Calculated properties

DFT-LDA run on Ca2NI [P63/mmc], neutral N vacancy, 32-atom cell, from the pure elements (remark: doubtful: it includes the strain energy of another functional's geometry) finished: energy of formation = 3.8 eV
r²SCAN run on C₂OTi₃ [C2/m], V_C (q = 0) center (site 3 of 3), 36-site supercell, all Δμ = 0 relative to the elemental phases finished: energy of formation = 2.2 eV